Simulation summary

We ran PBEsol on Ag at the Σ7 (111) twist grain boundary in fcc Cu (one solute atom per 1.16 nm²) (remark: only its sign in r2SCAN was checked against measurements) and found that its Rice-Wang change in the work of separation per solute atom (negative if embrittling) (solute at its most stable site on either fracture surface) is -0.39 eV.

When Cl on the Si site at the (011) twin boundary in C54 TiSi2 (1.13 nm² of boundary area per solute atom, cell axes in order of increasing length a, b, c) is calculated with RPBE (remark: not checked against measurements; the fracture surfaces are metastable), the Rice-Wang change in the work of separation per solute atom (negative if embrittling) (solute at its most stable site on either fracture surface) is -3.97 eV.

When hydrogen at the Σ9 (114)[1-10] symmetric tilt grain boundary in fcc rhodium (one impurity atom per 1.23 nm²) is calculated with r²SCAN (remark: only its sign was checked against measurements; the host has moments that may be an artifact; the fracture surfaces are metastable), the Rice-Wang change in the work of separation per solute atom (negative if embrittling) (solute left where the cleavage finds it) is -0.70 eV and the change in the work of separation per area (solute left where the cleavage finds it) is -0.09 J/m².

We ran PBEsol on W-doped Σ3 (112)[1-10] symmetric tilt grain boundary of fcc Ir (one impurity atom per 0.72 nm²) (remark: only its sign in r2SCAN was checked against measurements) and found that its Rice-Wang change in the work of separation per solute atom (negative if embrittling) (solute at its most stable site on either fracture surface) is -0.27 eV.

When C at the coincidence interface of Cu(001) with TiN(001) (one solute atom per 0.83 nm², matched at 13:9 surface cells, rotated by 33.7°, TiN strained by 1.5% and 1.5%) is calculated with RPBE (remark: the same calculation in r2SCAN missed its lab check; an idealized interface, with no sites tried inside the TiN), the Rice-Wang change in the work of separation per solute atom (negative if embrittling) (solute on the Cu fracture surface) is 0.17 eV.

We ran r²SCAN on interstitially dissolved C at the [001] symmetric tilt Σ5 (310) boundary in CsCl-type RuAl (one impurity atom per 0.84 nm²) (remark: not checked against measurements) and found that its Rice-Wang change in the work of separation per solute atom (negative if embrittling) (solute at its most stable site on either fracture surface) is -0.47 eV, its change in the work of separation per area (solute at its most stable site on either fracture surface) is -0.09 J/m² and its free-surface segregation energy from an interstitial site in bulk RuAl (negative if bound) (solute at its most stable site on either fracture surface) is -1.29 eV.

When interfacial C at coincident Mo(110)/w-AlN(000-1) (N-terminated) (area per solute 0.84 nm², supercell with 6:5 surface cells, rotation angle 19.5°, in-plane strains in AlN of 1.4% and -0.6%) is calculated with r²SCAN (remark: this method missed its lab check; an idealized interface, with no sites tried inside the AlN), the Rice-Wang change in the work of separation per solute atom (negative if embrittling) (solute on the Mo fracture surface) is -0.35 eV and the change in the work of separation per area (solute on the Mo fracture surface) is -0.07 J/m².

When P-doped Σ19 (116)[1-10] symmetric tilt grain boundary in bcc Mo (one impurity atom per 0.61 nm²) is calculated with r²SCAN (remark: only its sign was checked against measurements), the Rice-Wang change in the work of separation per solute atom (negative if embrittling) (solute left where the cleavage finds it) is -0.58 eV and the change in the work of separation per area (solute left where the cleavage finds it) is -0.15 J/m².